DFT results

| compound | space group | system | expt. | functional | remark | result |
|---|---|---|---|---|---|---|
| Pd2Sn | Pnma | (101) surface | - | r2SCAN | - | work function Φ 4.62 eV |
| Bi2SnS4 | R-3m | - | - | r2SCAN+rVV10 | - | cell volume per atom 25.6 Å3/atom |
| KMo3Te3 | P6_3/m | - | - | r2SCAN+rVV10 | - | formation energy -0.57 eV atom⁻¹ |
| Ba3Y2O6 | I4/mmm | - | - | derived from a search for surface states (r2SCAN) | may differ on a face or cut of like energy | semi-local surface gap normalised to the bulk value, E_g,surf/E_g,bulk 100 % |
| V5Ge | Cmmm | - | - | PBEsol | - | cell volume per atom 13.0 Å3/atom |
| Lu7Y8WO20(O2)6 | P1 | - | - | r2SCAN | - | computed band gap 0.78 eV |
| NbSi23O48 | P1 | - | - | r2SCAN | the magnetic order is undecided | net magnetic moment μ 0.01 μ_B/atom |
| Rb4BiIn(IO3)10 | C2 | - | - | r2SCANh | - | cell volume per atom 17.1 Å3/atom |
| NdBrF2 | P2_1/m | - | - | DD-r2SCANH | 4f levels left out | DD-r²SCANH E_g(min. direct) − E_g(fundamental) 0.00 eV |
| alpha-LiFeO2-type lithium indium oxide | - | - | - | r2SCAN | - | hole polaron level depth (ε_pol − E_VBM) 1.32 eV; E_ST (hole) 0.249 eV |
| ZrBe2 | P6/mmm | - | density 4.429 g/cm³ (X-ray density) | r2SCAN | - | theoretical density 4.43 g/cm3; decomposition energy (negative if stable) 23 meV/atom; cohesive energy per atom 4.62 eV atom⁻¹; DOS at E_F 0.56 per eV per atom |
| K2SnTe5 | I4/mcm | - | - | r2SCAN+rVV10 | - | bulk elastic modulus 21 GPa |
| Au7ZnAl2 | I4/mmm | - | - | r2SCAN | - | cell volume per atom 17.7 Å3/atom |
| Rb2PbO2 | P-1 | - | - | r2SCAN+rVV10 | - | cell volume per atom 24.4 Å3/atom |
| Bi4O4Se3 | Amm2 | Mo dopant on a Bi site | - | r2SCAN, against HSE06's band edges | - | defect-related photoluminescence (PL) peak energy 0.29 eV; classical capture barrier height in the configuration coordinate diagram 0.03 eV |
| PbAu3O6 | C2/m | - | - | r2SCAN | - | modulus of rigidity 30 GPa; Young's modulus 80 GPa |
| Tl2V3O8 | P4bm | - | - | r2SCAN+U | - | formation energy -2.12 eV atom⁻¹ |
| AgGeSiP3 | Cm | - | - | HSE06 | - | computed smallest valence-to-conduction band separation at the same k-point 0.41 eV; computed band gap including spin-orbit coupling 0.33 eV; theoretical density 4.15 g/cm3; decomposition energy (negative if stable) 32 meV/atom |
| Ag2SiSe2S | Cmc2_1 | - | - | r2SCAN+rVV10 | - | formation energy -0.34 eV atom⁻¹ |
| PtCu3 | Pm-3m | (111) surface, sites: 1 | - | RPA, on RPBE's structures | - | E_ads^RPA(CO) -1.38 eV |
| chalcopyrite AgInSe2 | I-42d | - | - | DD-RSH-CAM with spin-orbit coupling | - | computed difference between the lowest direct and fundamental band gaps (E_dir − E_g) in DD-RSH-CAM 0.00 eV |
| Ra2Sn | Pnma | - | - | HSE06 | - | computed smallest valence-to-conduction band separation at the same k-point 0.24 eV |
| epsilon-Ag3Sn | - | (010) slab | - | PBEsol | - | work function Φ 4.37 eV |
| Zn3In2Te6 | C2 | - | - | r2SCAN+rVV10 | - | ionisation energy of a hydrogen-like donor 15.6 meV; effective Bohr radius of a hydrogenic donor 40.2 Å; static permittivity ε_s in the screened Coulomb potential of a point charge 11.5 |